First-principles data

PET-MAD-S 1.6 (machine-learned potential) run on CuPt₄Ba₂Ge₃ (P-4m2, no. 115) finished: formation energy = -0.74 eV/atom
HSE06 run on Bi₃Ga₄Sb (I4mm, no. 107) (remark: doubtful: it includes the strain energy of another functional's geometry) finished: formation energy = 0.06 eV/atom